crystal	space group	functional	result
Ca3Au2Zn	#62	DFT-r2SCAN	mean Bader basin volume (Ca) 15.9 Å³; mean Bader basin volume (Au) 41.8 Å³; mean Bader basin volume (Zn) 23.4 Å³
CoPtTeO6	#102	r2SCAN+U shifted to the HSE06 gap	calculated onset above band gap 0.48 eV; onset of direct absorption at 10 per μm 2.75 eV; direct absorption at 589 nm 0.72 per μm; efficiency of an ideal solar cell 0.5 μm thick by direct absorption 15.2 %